hybrid DFT (HSE06) gives a Ge monovacancy in the vicinity of the Si0.5Ge0.5(001)/SiO2 interface with Si0.5Ge0.5 epitaxially strained to Si (3.7 Å from interface 1 on the Si0.5Ge0.5 side, at a site with 1 Ge and 3 Si nearest neighbours) (remark: one site in one model; shallow levels aren't counted) a most stable defect charge state with the Fermi energy at the valence-band maximum of Si0.5Ge0.5 of 0.00 e and a q (E_F at Si0.5Ge0.5 CBM) of -2 e.